Computed values

| crystal | symmetry | functional | result |
|---|---|---|---|
| Y4PTe2S | P2/m | r2SCAN+rVV10 | average interband contribution to Im(ε) in the 800–2500 nm range 16 |
| Mg-Hf-Au-In compound MgHfAuIn | P4mm, #99 | DFT-r2SCAN | width of the hyperbolic region 0.00 eV; average interband contribution to Im(ε) in the 800–2500 nm range 34 |